Computed values

* V2PtS4Se2 in C2/m, monoclinic, in the unit cell of PtNb2S4Se2: r²SCAN+D3(BJ) (remark: without LO-TO splitting) highest phonon wavenumber at q = 0 (without LO–TO splitting) 382 cm^-1